Computed values

According to DFT (PBE), a (100)-oriented orthorhombic AlGaInAs$_{3}$ surface (space group Imm2) (8.2-Å-thick slab) has an E$_{vac}$ − E$_{VBM}$ of 5.0 eV.

At the DFT-LDA level, an isolated sheet of monoclinic MoWS$_{2}$Se$_{2}$ (space group Cm) (2 monolayers) (remark: doubtful) shows an E$_{vac}$ − E$_{VBM}$ of 5.4 eV.

At the DFT (PBE) level, a (11-20)-oriented rhombohedral Al$_{2}$AsSb surface (space group R3m) (6.3-Å-thick slab) shows an E$_{vac}$ − E$_{VBM}$ of 5.1 eV.

According to DFT (PBEsol), a (110)-oriented theta-Al$_{2}$O$_{3}$ surface (5.7-Å-thick slab) has an E$_{vac}$ − E$_{VBM}$ of 7.3 eV.

At the DFT (PBEsol) level, the (010) surface of AgBi2S3Br (space group P21/m) (4.0 Å film) shows an E$_{vac}$ − E$_{VBM}$ of 5.4 eV.

According to DFT (PBEsol), a (110)-oriented AlAs surface (12.2-Å-thick slab) has an E$_{vac}$ − E$_{VBM}$ of 5.3 eV. As measured, AlAs (F-43m) has an ionisation energy of 6 eV.

At the DFT (PBEsol) level, a sheet of GaSe shows an E$_{vac}$ − E$_{VBM}$ of 5.9 eV.

According to PW91, the (11-20) surface of In3P2As (space group P3m1) (10.5 Å film) has an E$_{vac}$ − E$_{VBM}$ of 5.1 eV.